{"formula": "Li2AgCu2", "sg": "I4/mmm", "xc": "DFT-PBEsol", "remark": "doubtful: the cell and its end members may not have kept one structure", "formation energy referenced to the I4/mmm phases of Ag₃Cu₂ and Li₃Cu₂ [meV/atom]": -72.63}